First-principles data

Compound & Symmetry & Functional & Result \\
\hline
Zn2GaO6N & P-62m, No. 189 & r²SCAN+rVV10 & density 3.43 g/cm³; energy above competing phases 353 meV/atom; cohesive energy 3.82 eV/atom \\
Be2Zn3O5 & P2_1/c, No. 14 & DFT-r2SCAN & net magnetic moment 0.00 μB per atom \\
MoNbO4 & Cmmm, No. 65 & r²SCAN+U & shear modulus 84 GPa; Young's modulus 223 GPa \\
AlMn2O2F3 & Pnma, No. 62 & r²SCAN+U & net magnetic moment 0.00 μB per atom \\